Simulation summary

β-Si<sub>3</sub>N<sub>4</sub>(0001) with 6.0 Si-H and 6.0 NH per nm², etch step (*N)2(*NH)SiH + HF(g) + HF(g) → (*N)(*NH)SiHF + *NH + HF(g) (HF breaking the Si-N back bond (to *N), with a second HF as the proton's relay), 1.50 nm² cell
functional: RPBE//r2SCAN+rVV10
remark: r2SCAN+rVV10 missed its lab check on barriers
forward barrier from the adsorbed state: 0.96 eV
transition-state energy minus the sum of the isolated reactant energies: 0.44 eV
backward activation energy E<sub>a</sub>,b (adsorbed products as reference): 0.03 eV

diamond(001)-2×1-H, reaction SiH3(g) + H* → SiH4(g) (abstraction by a radical) at a surface C atom, 1.01 nm² cell
functional: ωB97M-V//r2SCAN+rVV10
remark: r2SCAN+rVV10 missed its lab check on barriers
E<sub>a</sub> (relative to the adsorbed state): 0.85 eV
ΔE‡ measured from the infinitely separated reactants: 0.66 eV
energy barrier of the reverse surface reaction, from adsorbed products: 0.30 eV
effective energy barrier including the desorption step (largest climb from any state to any later state): 0.85 eV

OH-functionalized amorphous SiO<sub>2</sub> (4.1 groups/nm²), reaction O-H* + O-Nb(NtBu)(NEt2)2* → (O)2Nb(NtBu)(NEt2)* + HNEt2 (later ligand exchange; following O-H* + Nb(NtBu)(NEt2)3 → O-Nb(NtBu)(NEt2)2* + HNEt2; the grafted Nb is bonded to one O of the surface), 1.45 nm² cell
functional: HSE06-D3(BJ)//r2SCAN+rVV10
remark: r2SCAN+rVV10 missed its lab check on barriers; may be largely strain; one patch of a glass that a learned potential made
energy barrier from the path's initial state: 0.37 eV
reverse energy barrier from the product state before desorption: 0.58 eV
overall E<sub>a</sub> (max. rise from any state to a later state, incl. desorption): 0.51 eV

hydroxylated monoclinic HfO2(-111), with 2.3 terminal OH and 2.3 bridging OH per nm², reaction O-Si(OEt)3* + H2O → O-Si(OH)(OEt)2* + EtOH (co-reactant's ligand exchange; following O-H* + Si(OEt)4 → O-Si(OEt)3* + EtOH; the grafted Si is bonded to two O of the surface), 1.31 nm² cell
functional: HSE06-D3(BJ)//r2SCAN+rVV10
remark: r2SCAN+rVV10 missed its lab check on barriers; a higher saddle may lie on the way; the barrier may be largely the molecule's release from another site
E<sub>a</sub> (relative to the adsorbed state): 1.81 eV
ΔE‡ measured from the infinitely separated reactants: 0.52 eV